Calculated properties

crystal & space group & functional & result \\
\hline
Sr2Ag2BiSb & P-6m2 & r²SCAN+rVV10 & nearest neighbours (Ag–Bi) 2.78 Å; nearest neighbours (Ag–Sb) 2.78 Å; nearest neighbours (Sr–Sb) 3.50 Å \\
CaMnCuC & P4/nmm & DFT (r2SCAN) & nearest neighbours (Mn–C) 2.00 Å; nearest neighbours (Cu–Cu) 2.41 Å; nearest neighbours (Ca–C) 2.86 Å \\
ordered LaGaBr0.5Cl0.5 & P3m1 & r²SCAN+rVV10 & nearest neighbours (Ga–Ga) 2.55 Å; nearest neighbours (La–Cl) 2.94 Å; nearest neighbours (La–Ga) 3.07 Å; nearest neighbours (La–Br) 3.09 Å \\
YMgAgAl & F-43m & DFT (r2SCAN) & nearest neighbours (Mg–Ag) 3.01 Å; nearest neighbours (Y–Ag) 3.01 Å; nearest neighbours (Y–Al) 3.01 Å \\
C15H12ClN3O5 & P2_1 & r²SCAN+rVV10 & nearest neighbours (H–N) 1.01 Å; nearest neighbours (C–H) 1.08 Å; nearest neighbours (C–O) 1.22 Å; nearest neighbours (O–N) 1.23 Å; nearest neighbours (C–N) 1.34 Å; nearest neighbours (C–C) 1.37 Å \\
Sc3As & I-4 & DFT (r2SCAN) & nearest neighbours (Sc–As) 2.78 Å \\
ytterbium dioxide & C2/m & DFT (r2SCAN) & nearest neighbours (O–O) 1.48 Å; nearest neighbours (Yb–O) 2.21 Å \\
MgZr2Ga9 & P4/mmm & DFT (r2SCAN) & nearest neighbours (Zr–Ga) 2.86 Å; nearest neighbours (Ga–Ga) 2.88 Å; nearest neighbours (Mg–Ga) 2.88 Å \\